Calculated properties

compound & system & theory & remark & Eb (relative to H_i at 8.3 Å depth in Si, EF = EC of Si, positive if bound) [eV] \\
\hline
Si vacancy with added H near the interface of SiO2 on Si(001) (model 3) & depth in Si = 3.4 Å, relative to interface 1 & hybrid DFT (HSE06) & one site in one model; includes a wider rearrangement of the stack; not checked against measurements & 2.05 \\